At the DFT (r2SCAN) level, Sc3FePd2 [P4/mmm] shows a computed E_gap of 0.00 eV.

According to hybrid DFT (HSE06), triclinic C14H10N2O4S [P-1] has a computed E_gap of 3.04 eV.

At the hybrid DFT (HSE06) level, orthorhombic AuAg2SbS4 [Pmn21] shows a computed E_gap of 1.49 eV.

At the hybrid DFT (HSE06) level, tetragonal CoLiNa2F6 [I4/m] shows a computed E_gap of 5.27 eV.